{"formula": "tetragonal BaPdGeSi2", "sg": "I4mm", "xc": "LDA", "energy of formation [eV/atom]": -0.60}
{"formula": "TiIrRuGe", "sg": "I-4m2", "xc": "r²SCAN", "energy of formation [eV/atom]": -0.67}
{"formula": "CdGe2Sn3Se6", "sg": "C2/m", "xc": "GGA-PBEsol", "energy of formation [eV/atom]": -0.35}
{"formula": "tetragonal Ga4P2BiSb", "sg": "P-4m2", "xc": "HSE", "energy of formation [eV/atom]": -0.23}